We ran r²SCAN on ZnO (P63mc) with V on 1.39% of the Zn sites (5.9×10²⁰ cm⁻³) (periodic array of neutral dopants, at the undoped r2SCAN lattice) (remark: not checked against measurements) and found that its direction-averaged linear strain of the lattice at zero stress is 0.085 %, its c-axis lattice strain upon cell relaxation is 0.079 %, its linear strain transverse to c on releasing the cell constraint is 0.087 %, its solute lattice expansion coefficient (linear strain per solute number density) is 1.44 Å³ and its calculated change in E$_g$ due only to the lattice strain from the dopants is -0.004 eV.
When InAs (F-43m) with Ca on 1.56% of the In sites (2.8×10²⁰ cm⁻³) (periodic array of neutral dopants, at the undoped r2SCAN+rVV10 lattice) is calculated with r²SCAN (remark: not checked against measurements), the direction-averaged linear strain of the lattice at zero stress is 0.115 %, the solute lattice expansion coefficient (linear strain per solute number density) is 4.12 Å³ and the calculated change in E$_g$ due only to the lattice strain from the dopants is -0.019 eV.
When Ge-doped MgZnO$_2$ (Pmc2₁), 12.5% Ge_Mg, 2.6×10²¹ cm⁻³ (ordered alloy, periodic array of neutral dopants, at the undoped r2SCAN lattice) is calculated with r²SCAN (remark: not checked against measurements; the host is distorted throughout the cell), the direction-averaged linear strain of the lattice at zero stress is 0.396 %, the lattice strain along a if the cell were freed is -0.680 %, the strain along the b axis on full cell relaxation is -0.250 %, the c-axis lattice strain upon cell relaxation is 2.119 %, the solute lattice expansion coefficient (linear strain per solute number density) is 1.50 Å³ and the calculated change in E$_g$ due only to the lattice strain from the dopants is -0.076 eV.
When 2H-MoSe$_2$ (space group P63/mmc) with Zr replacing 4.17% of the Mo atoms (6.7×10²⁰ cm⁻³) (bulk layered crystal, periodic array of neutral dopants, at the undoped r2SCAN+rVV10 lattice) is calculated with r²SCAN+rVV10 (remark: not checked against measurements; rough, as the carriers share unlike valleys), the direction-averaged linear strain of the lattice at zero stress is 0.156 %, the c-axis lattice strain upon cell relaxation is -0.856 %, the linear strain transverse to c on releasing the cell constraint is 0.662 %, the solute lattice expansion coefficient (linear strain per solute number density) is 2.33 Å³ and the calculated change in E$_g$ due only to the lattice strain from the dopants is -0.054 eV.
When InP (F-43m) with Pb on 1.56% of the In sites (3.1×10²⁰ cm⁻³) (periodic array of neutral dopants, at the undoped r2SCAN+rVV10 lattice) is calculated with r²SCAN (remark: not checked against measurements), the direction-averaged linear strain of the lattice at zero stress is 0.126 %, the solute lattice expansion coefficient (linear strain per solute number density) is 4.12 Å³ and the calculated change in E$_g$ due only to the lattice strain from the dopants is -0.022 eV.
We ran r²SCAN+rVV10 on 2H-MoTe$_2$ (space group P63/mmc) with F replacing 2.08% of the Te atoms (5.4×10²⁰ cm⁻³) (bulk layered crystal, periodic array of neutral dopants, at the undoped r2SCAN+rVV10 lattice, site symmetry m) (remark: not checked against measurements; another form is close in energy, and other methods may prefer it) and found that its direction-averaged linear strain of the lattice at zero stress is -0.147 %, its c-axis lattice strain upon cell relaxation is 0.094 %, its linear strain transverse to c on releasing the cell constraint is -0.268 %, its solute lattice expansion coefficient (linear strain per solute number density) is -2.72 Å³ and its calculated change in E$_g$ due only to the lattice strain from the dopants is 0.012 eV.
When the F-43m GaP host with germanium incorporated at 1.56% of the gallium lattice positions (3.9×10²⁰ cm⁻³) (periodic array of neutral dopants, at the undoped r2SCAN lattice) is calculated with r²SCAN (remark: not checked against measurements), the direction-averaged linear strain of the lattice at zero stress is 0.029 %, the solute lattice expansion coefficient (linear strain per solute number density) is 0.75 Å³ and the calculated change in E$_g$ due only to the lattice strain from the dopants is 0.001 eV.
When P-4m2 InAlP$_2$ with 3.4×10²⁰ Be atoms/cm³ occupying 3.12% of the In positions (ordered alloy, periodic array of neutral dopants, at the undoped r2SCAN lattice) is calculated with r²SCAN (remark: not checked against measurements), the direction-averaged linear strain of the lattice at zero stress is -0.244 %, the c-axis lattice strain upon cell relaxation is -0.115 %, the linear strain transverse to c on releasing the cell constraint is -0.308 %, the solute lattice expansion coefficient (linear strain per solute number density) is -7.17 Å³ and the calculated change in E$_g$ due only to the lattice strain from the dopants is -0.019 eV.
We ran r²SCAN on the F-43m GaAs host with aluminum incorporated at 3.12% of the gallium lattice positions (6.9×10²⁰ cm⁻³) (periodic array of neutral dopants, at the undoped r2SCAN lattice) and found that its direction-averaged linear strain of the lattice at zero stress is 0.006 % and its solute lattice expansion coefficient (linear strain per solute number density) is 0.09 Å³.
When α-Ga2O3 (R-3c) with F on 2.08% of the O sites (1.3×10²¹ cm⁻³) (periodic array of neutral dopants, at the undoped r2SCAN lattice) is calculated with r²SCAN (remark: not checked against measurements), the direction-averaged linear strain of the lattice at zero stress is 0.353 %, the c-axis lattice strain upon cell relaxation is 0.322 %, the linear strain transverse to c on releasing the cell constraint is 0.368 %, the solute lattice expansion coefficient (linear strain per solute number density) is 2.72 Å³ and the calculated change in E$_g$ due only to the lattice strain from the dopants is -0.119 eV.
We ran r²SCAN on the F-43m AlSb host with carbon incorporated at 1.56% of the aluminum lattice positions (2.7×10²⁰ cm⁻³) (periodic array of neutral dopants, at the undoped r2SCAN+rVV10 lattice) (remark: not checked against measurements) and found that its direction-averaged linear strain of the lattice at zero stress is -0.230 %, its solute lattice expansion coefficient (linear strain per solute number density) is -8.59 Å³ and its calculated change in E$_g$ due only to the lattice strain from the dopants is -0.009 eV.
When hexagonal MoS$_2$ (2H, P63/mmc) with 6.25% Sb occupancy of the S site (2.3×10²¹ Sb atoms/cm³) (bulk layered crystal, periodic array of neutral dopants, at the undoped r2SCAN+rVV10 lattice) is calculated with r²SCAN+rVV10 (remark: not checked against measurements), the direction-averaged linear strain of the lattice at zero stress is 0.862 %, the c-axis lattice strain upon cell relaxation is 1.700 %, the linear strain transverse to c on releasing the cell constraint is 0.443 %, the solute lattice expansion coefficient (linear strain per solute number density) is 3.74 Å³ and the calculated change in E$_g$ due only to the lattice strain from the dopants is 0.084 eV.
We ran r²SCAN on Pb-doped AlN (P63mc, 2.78% of Al sites substituted, 1.3×10²¹ cm⁻³) (periodic arrangement of neutral dopant atoms, cell size and shape as in the undoped r2SCAN bulk) (remark: not checked against measurements) and found that its direction-averaged linear strain of the lattice at zero stress is 0.656 %, its c-axis lattice strain upon cell relaxation is 0.852 %, its linear strain transverse to c on releasing the cell constraint is 0.558 %, its solute lattice expansion coefficient (linear strain per solute number density) is 4.91 Å³ and its calculated change in E$_g$ due only to the lattice strain from the dopants is -0.165 eV.